First-principles data

clean Mo(110) surface, H2 adsorbed on a full inhibitor layer of (dimethylamino)trimethylsilane (bound by SiMe3(NMe2) → SiC5H14N* + ½ H2; 2.0 per nm²), A = 1.54 nm² per cell
functional: r²SCAN+rVV10
shortest distance from the molecule's H to the surface's Mo: 1.89 Å
maximum H-H bond elongation in the molecule upon adsorption: 18 %
net charge of the adsorbed molecule by Bader charge analysis: -0.22 e

Mo native oxide, modeled as a-MoO3 with 4.1 OH/nm², bis(ethylcyclopentadienyl)ruthenium adsorbed, A = 1.46 nm² per cell
functional: r²SCAN+rVV10
remark: an electron probably moves on adsorption; its electronic state is in doubt; one patch of a glass that a learned potential made; the adsorbed molecule is an ion
shortest distance from the molecule's H to the surface's Mo: 3.08 Å
net charge of the adsorbed molecule by Bader charge analysis: 0.97 e

a-Al2O3 (7.2 OH nm⁻²) with adsorbed Mo(C6H6) formed from Mo(C6H6)2 by release of C6H6, H2 adsorbed, A = 1.11 nm² per cell
functional: r²SCAN+rVV10
remark: one patch of a glass that a learned potential made; the precursor's own reaction is doubtful; the slab has a lower form
shortest distance from the molecule's H to the surface's Mo: 1.85 Å
maximum H-H bond elongation in the molecule upon adsorption: 14 %
net charge of the adsorbed molecule by Bader charge analysis: -0.12 e